{"compound": "A15 Ta3Au", "space_group": "Pm-3n", "system": "hafnium incorporated on the tantalum sublattice, sublattice concentration 1/24", "method": "optB88-vdW", "remark": "doubtful: it includes the strain energy of another functional's geometry", "ΔE_sub [eV]": -0.4}